HSE06 on r2SCAN geometries run on amorphous InGaZnO4 (cooled at 270 K/ps), O atom (neighbours Ga at 1.84 Å (which has 4 O), Zn at 1.94 Å (4 O), In at 2.06 Å (5 O); 2.64 Å from the defect) at an O vacancy holding one H (charge +1; as H on metal; the missing O was bonded to 1 In and 3 Zn; nearest metals Zn at 1.9 Å, Zn at 1.9 Å, Zn at 2.3 Å, In at 2.4 Å and Ga at 3.6 Å) (remark: such values missed their lab check; a learned potential made the glass) finished: nuclear quadrupole coupling constant C_Q of ¹⁷O = 6.64 MHz, electric-field-gradient (EFG) asymmetry η = 0.42